Calculated properties

We ran r2SCAN+rVV10 on C6H10Ba2O12S2 [P21/m] and found that its principal EFG component Vzz at the Ba site is 6.21 ×10²¹ V/m², its electric field gradient asymmetry η at the barium nucleus is 0.55, its magnitude of e²qQ/h at the Ba site is 35.4 MHz, its highest Ba NQR frequency is 18.6 MHz, its principal EFG component Vzz at the S site is -2.32 ×10²¹ V/m² and its electric field gradient asymmetry η at the sulfur nucleus is 0.41.
When AgCsS3Te [P21/c] is calculated with r2SCAN+rVV10, the principal EFG component Vzz at the Cs site is -7.09 ×10²¹ V/m², the electric field gradient asymmetry η at the cesium nucleus is 0.57, the magnitude of e²qQ/h at the Cs site is 0.588 MHz, the highest Cs NQR frequency is 0.122 MHz, the principal EFG component Vzz at the Ag site is -1.64 ×10²¹ V/m² and the electric field gradient asymmetry η at the silver nucleus is 0.52.
When CF2NaO3Yb [Pnma] is calculated with r2SCAN, the principal EFG component Vzz at the F site is 2.49 ×10²¹ V/m² and the electric field gradient asymmetry η at the fluorine nucleus is 0.81.
We ran r2SCAN+rVV10 on Br6Li3Lu [C2] and found that its principal EFG component Vzz at the Lu site is 2.03 ×10²¹ V/m², its electric field gradient asymmetry η at the lutetium nucleus is 0.92, its magnitude of e²qQ/h at the Lu site is 171 MHz and its highest Lu NQR frequency is 33.4 MHz.
We ran r2SCAN on Al3HfNiRu2Zr2 [Amm2] and found that its principal EFG component Vzz at the Ru site is 10.0 ×10²¹ V/m², its electric field gradient asymmetry η at the ruthenium nucleus is 0.10, its magnitude of e²qQ/h at the Ru site is 111 MHz and its highest Ru NQR frequency is 33.3 MHz.
When Ga3Sn [Cmcm] is calculated with r2SCAN, the principal EFG component Vzz at the Sn site is 1.87 ×10²¹ V/m² and the electric field gradient asymmetry η at the tin nucleus is 0.39.
We ran r2SCAN on Co4HfNi [F-43m] and found that its principal EFG component Vzz at the Hf site is 0.00 ×10²¹ V/m², its principal EFG component Vzz at the Co site is -4.08 ×10²¹ V/m², its electric field gradient asymmetry η at the cobalt nucleus is 0.00, its magnitude of e²qQ/h at the Co site is 41.4 MHz, its highest Co NQR frequency is 8.87 MHz and its principal EFG component Vzz at the Ni site is 0.00 ×10²¹ V/m².
We ran r2SCAN+rVV10 on C6H6BClO2 [P21/c] and found that its principal EFG component Vzz at the B site is 3.07 ×10²¹ V/m², its electric field gradient asymmetry η at the boron nucleus is 0.44, its magnitude of e²qQ/h at the B site is 3.02 MHz, its highest B NQR frequency is 1.56 MHz, its principal EFG component Vzz at the Cl site is 34.6 ×10²¹ V/m² and its electric field gradient asymmetry η at the chlorine nucleus is 0.14.
When In5Se5Br [Pmn21] is calculated with r2SCAN+rVV10, the principal EFG component Vzz at the Br site is -9.87 ×10²¹ V/m², the electric field gradient asymmetry η at the bromine nucleus is 0.34, the magnitude of e²qQ/h at the Br site is 73.7 MHz and the highest Br NQR frequency is 37.5 MHz.
When Ni3Sr2 [Cmce] is calculated with r2SCAN, the principal EFG component Vzz at the Sr site is -5.65 ×10²¹ V/m², the electric field gradient asymmetry η at the strontium nucleus is 0.70, the magnitude of e²qQ/h at the Sr site is 41.7 MHz and the highest Sr NQR frequency is 6.67 MHz.
When Cl12Cs4Ge3Pb [Im-3m] is calculated with r2SCAN+rVV10, the principal EFG component Vzz at the Cs site is 1.68 ×10²¹ V/m², the electric field gradient asymmetry η at the cesium nucleus is 0.00, the magnitude of e²qQ/h at the Cs site is 0.139 MHz, the highest Cs NQR frequency is 0.030 MHz, the principal EFG component Vzz at the Pb site is 0.00 ×10²¹ V/m² and the principal EFG component Vzz at the Ge site is -2.07 ×10²¹ V/m².
When C15H18NOP [P21] is calculated with r2SCAN+rVV10, the principal EFG component Vzz at the N site is -9.89 ×10²¹ V/m², the electric field gradient asymmetry η at the nitrogen nucleus is 0.12, the magnitude of e²qQ/h at the N site is 4.89 MHz and the highest N NQR frequency is 3.81 MHz.
We ran r2SCAN+rVV10 on Bi5CaY4 [Immm] and found that its principal EFG component Vzz at the Ca site is -0.73 ×10²¹ V/m², its electric field gradient asymmetry η at the calcium nucleus is 0.09, its magnitude of e²qQ/h at the Ca site is 0.717 MHz and its highest Ca NQR frequency is 0.154 MHz.
We ran r2SCAN+rVV10 on C7H4OBr2 [P21/m] and found that its principal EFG component Vzz at the O site is -16.7 ×10²¹ V/m², its electric field gradient asymmetry η at the oxygen nucleus is 0.07, its magnitude of e²qQ/h at the O site is 10.3 MHz, its highest O NQR frequency is 3.09 MHz, its principal EFG component Vzz at the Br site is 73.9 ×10²¹ V/m² and its electric field gradient asymmetry η at the bromine nucleus is 0.20.
We ran r2SCAN on CoMn5S8 [F-43m] and found that its principal EFG component Vzz at the Co site is 0.00 ×10²¹ V/m².
When CuF6PbPd [C2] is calculated with r2SCAN+U, the principal EFG component Vzz at the Pb site is 16.6 ×10²¹ V/m², the electric field gradient asymmetry η at the lead nucleus is 0.04, the principal EFG component Vzz at the Cu site is -23.4 ×10²¹ V/m², the electric field gradient asymmetry η at the copper nucleus is 0.03, the magnitude of e²qQ/h at the Cu site is 124 MHz and the highest Cu NQR frequency is 62.3 MHz.